Simulation summary

DFT-r2SCAN gives ordered Mg<sub>0.2</sub>Cd<sub>0.8</sub>S [I-4, #82] a unit cell dimension a of 9.220 Å, a c-axis length of 5.834 Å, a mass per unit volume of 4.247 g/cc and an avg. NN distance r<sub>NN</sub> of 2.496 Å. DFT-r2SCAN gives WMoRh2 [Cmmm] a formation energy of -0.17 eV per atom.